Calculated properties

crystal & case & functional & remark & initial-state O 1s binding-energy shift (relative to its element's mean in the defect-free film) [eV] & initial-state O 1s binding-energy shift (relative to the same atom without the defect) [eV] \\
\hline
amorphous InGaZnO4 of low density (5.24 g/cm³) & O atom (bonded to 2 In and 1 Zn; 3.59 Å from the defect) at an O vacancy holding one H (charge -1; as H on metal; the missing O was bonded to 2 In and 2 Zn; nearest metals In at 1.7 Å, Zn at 1.8 Å, In at 2.1 Å, Zn at 2.3 Å and Ga at 3.4 Å) & DFT-r2SCAN & not checked against measurements; a learned potential made the glass; it may ionize in a larger cell; metals trap two of the electrons, and in HSE06 such forms are almost never as stable as charge +1; without the cell's charged background, about 0.2 eV higher per unit of positive charge; with the core hole its sign may differ & -1.09 & -0.35 \\